Compound & System & Theory & Shortest Cl(adsorbate)-Cu(surface) bond length [Å] \\
\hline
SO2Cl2 adsorbed on bare Cu(111) & coverage 1.14 per nm², reacted: split into SO2 (on Cu) and 2 × Cl (on Cu), 2 S-Cl bonds opened & rev-vdW-DF2 & 2.36 \\